DFT results

Formula & Symmetry & System & Theory & Result & experimental value \\
\hline
SrHgHf2O6 & R32 & - & HSE & calculated smallest valence-to-conduction band separation at the same k-point 3.23 eV & - \\
CuTiCl6 & P-1 & - & r2SCAN+U+rVV10 & magnetic moment 0.00 μ_B/atom & - \\
YThN2 & I41/amd & - & r²SCAN & modulus of rigidity (G) 101 GPa; E 254 GPa & - \\
RbCuMoS4 & I-4 & - & r2SCAN+rVV10 & V/N 24.6 Å³/atom & - \\
Tl2HgO2 & Pnnm & - & HSE & calculated smallest valence-to-conduction band separation at the same k-point 1.32 eV & - \\
dolomite (CaMg(CO3)2) & - & - & derived from r2SCAN and from AFQMC on cohesion (with the RPA's size correction) & AFQMC cohesive energy density 0.549 eV/Å³ & - \\
TaNb2C3 & P63/mmc & - & r²SCAN & V/N 11.4 Å³/atom & - \\
BaTeS3 & Pnma & - & r²SCAN & V/N 29.1 Å³/atom & - \\
TlCd2Cl5 & P-3m1 & - & HSEsol & calculated smallest valence-to-conduction band separation at the same k-point 4.33 eV; density ρ 4.50 g/cc; formation energy with respect to competing phases 51 meV per atom & - \\
Tl2CO3 & Cm & - & r²SCAN & enthalpy of formation -1.21 eV/atom & Tl2CO3 (C2/m): formation enthalpy -700 kJ/mol, or -1.209 eV/atom (298 K) \\
FeCoP & F-43m & transition: Curie & PBE force theorem & Curie–Weiss temperature from the magnetic force theorem 615 K; width of the magnon spectrum from force-theorem calculations 763 meV; force-theorem spin wave stiffness coefficient 86 meV Å² & - \\
Ba6Hf4O13(OH)2 & P1 & - & HSE & enthalpy of formation -3.07 eV/atom & - \\